Calculated properties

| Compound | Space group | System | Method | Result |
|---|---|---|---|---|
| WRu6Al5 | Cmmm | - | PBEsol | V/N 13.4 Å3/atom |
| BaV3O8 | C2/m | +2% biaxial strain in the (001) plane, other dimensions held | BEEF-vdW | theoretical energy band gap 0.00 eV |